Simulation summary

| formula | space group | case | functional | remark | result |
|---|---|---|---|---|---|
| Ir4Ni5 | I4/mmm | neutral Ni vacancy (next to 8 Ir and 4 Ni), 27-atom cell | HSE | - | density of states within about 0.4 eV of the Fermi energy 0.902 states/eV per atom |
| TaW$_3$Mo$_3$N$_7$ | Cm, No. 8 | neutral Vac$_{Mo}$ center (site 3 of 3), supercell size: 42 atoms | HISS | - | density of states within about 0.4 eV of the Fermi energy 0.319 states/eV per atom |
| TaNb$_2$N$_3$ | P-3m1, No. 164 | P$_{N}$ center (site 4 of 4), 1 out of 24 | DFT-LDA | - | density of states within about 0.4 eV of the Fermi energy 0.229 states/eV per atom |
| Ti6CoRu7Al2 | C2 | - | GGA-PBEsol | - | density of states within about 0.4 eV of the Fermi energy 0.309 states/eV per atom; Voigt–Reuss–Hill shear modulus 115.1 GPa; E$_{VRH}$ 295.4 GPa; highest zone-center phonon frequency of the computed cell 400.3 1/cm; alloy formation enthalpy from the I4/mmm parent compounds Ti$_3$Ru$_4$Al and Ti$_3$Co$_4$Al -10.06 meV atom⁻¹; Poisson's ratio (Hill) 0.284 |
| ScHf$_2$NiCu$_2$Al$_3$ | Amm2, No. 38 | neutral Al$_{Ni}$ center, supercell size: 36 atoms | r²SCAN | - | density of states within about 0.4 eV of the Fermi energy 0.500 states/eV per atom |
| Ti$_5$Co$_2$ | P-1, No. 2 | Sc$_{Ti}$ center (12-fold site), 1 out of 20 | r²SCAN | - | density of states within about 0.4 eV of the Fermi energy 0.918 states/eV per atom |
| La$_3$Co$_2$Ge$_4$ | C2/m, No. 12 | Bi$_{Ge}$ center (3-fold site), 1 out of 12 | BEEF-vdW | - | density of states within about 0.4 eV of the Fermi energy 0.740 states/eV per atom |
| NbSn2S4Se2 | C2/m | - | rVV10 | - | density of states within about 0.4 eV of the Fermi energy 0.358 states/eV per atom |
| tin ditelluride (SnTe$_2$) | Pa-3, No. 205 | I$_{Te}$ center, 1 out of 16 | HSE03 | doubtful: the average over energy may be far from the value at the Fermi level itself, and can even change the other way | density of states within about 0.4 eV of the Fermi energy 0.214 states/eV per atom |
| Pd$_6$Ag$_5$Sn | P2/m, No. 10 | neutral Pd$_{Ag}$ center (next to 4 Ag and 8 Pd), supercell size: 24 atoms | GGA-PBEsol | - | density of states within about 0.4 eV of the Fermi energy 0.434 states/eV per atom |
| Ag5In2Sn | Pmmm | - | HSE | - | density of states within about 0.4 eV of the Fermi energy 0.289 states/eV per atom |
| SrRuIrSi$_2$ | I-4m2, No. 119 | Mo$_{Ru}$ center, 1 out of 5 | OFR2 | - | density of states within about 0.4 eV of the Fermi energy 0.432 states/eV per atom |